Computed values

[PBE+D3(BJ)] WHf2ReS5Se3 [Pm]: formation energy = -0.9 eV per atom
[MACE-MPA-0 (machine-learned potential)] Ni2CoPtAl4 [P4/mmm]: formation energy = -0.7 eV per atom
[PBE+U] rhombohedral Ni₃PO₄F₃ [R3]: formation energy = -2.0 eV per atom
[DFT-LDA] rhombohedral ZnIn₂P₂Br₂ [R3m]: formation energy = -0.3 eV per atom
[GGA-PBEsol] tetragonal BiRuO₃ [P4mm] (remark: doubtful: it includes the strain energy of another functional's geometry): formation energy = -0.9 eV per atom
[r²SCAN] CdMg3SeTe3 [Pmm2] (remark: doubtful: it includes the strain energy of another functional's geometry): formation energy = -1.0 eV per atom
[DFT-LDA] Y2CO [R-3m] (remark: doubtful: it includes the strain energy of another functional's geometry): formation energy = -2.0 eV per atom
[GGA-PBE] orthorhombic PdNiSi₂ [Pmn2₁] (remark: doubtful: it includes the strain energy of another functional's geometry): formation energy = -0.5 eV per atom
[DFT-LDA] PtPdS4 [P2/m] (remark: doubtful: it includes the strain energy of another functional's geometry): formation energy = -0.5 eV per atom
[PET-OMat-S (machine-learned potential)] orthorhombic YScAlN₃ [Amm2]: formation energy = -1.4 eV per atom
[rVV10] α-stannous selenide [Pnma]: formation energy = -0.5 eV per atom; vs experiment: formation enthalpy -88.7 kJ/mol (298.15 K)
[MACE-MPA-0 (machine-learned potential)] InGaSe3 [R3c]: formation energy = -0.4 eV per atom
[GGA-PBEsol] orthorhombic K₂Au₂GeSe₄ [Fddd] (remark: doubtful: it includes the strain energy of another functional's geometry): formation energy = -0.6 eV per atom
[GGA-PBEsol] orthorhombic Na₂SiO₃ (disodium metasilicate) [Cmc2₁]: formation energy = -2.4 eV per atom; vs experiment: formation enthalpy -1554.9 kJ/mol (298 K)
[SevenNet-l3i5 (machine-learned potential)] trigonal Pb₃HfTi₂O₉ [P3̄m1]: formation energy = -2.4 eV per atom
[MACE-MPA-0 (machine-learned potential)] orthorhombic ordered Ta₀.₂₅Nb₀.₇₅N [Pmm2]: formation energy = -1.0 eV per atom
[GGA-PBEsol] rhombohedral ordered Ge₀.₈Sn₀.₂Se [R3̄m]: formation energy = -0.3 eV per atom
[DFT-LDA] orthorhombic La₂PdNiGa₄ [Amm2] (remark: doubtful: it includes the strain energy of another functional's geometry): formation energy = -0.7 eV per atom
[GGA-PBE] BaSrZr2O6 [P4/mmm]: formation energy = -3.3 eV per atom
[GGA-PBEsol] tetragonal BaLaGaO₄ [I4mm] (remark: doubtful: it includes the strain energy of another functional's geometry): formation energy = -2.7 eV per atom
[optB88-vdW] trigonal ordered ZrS₁.₅Te₀.₅ [P3m1] (remark: doubtful: it includes the strain energy of another functional's geometry): formation energy = -1.4 eV per atom
[GGA-PBEsol] monoclinic LuNbO₄ (lutetium orthoniobate) [P2/c] (remark: doubtful: it includes the strain energy of another functional's geometry): formation energy = -3.2 eV per atom
[PET-OMat-S (machine-learned potential)] Ag4SrSe2I2 [P4/mmm]: formation energy = -0.6 eV per atom
[GGA-PBE] monoclinic HfSi₅N₈ [Pm] (remark: doubtful: it includes the strain energy of another functional's geometry): formation energy = -1.0 eV per atom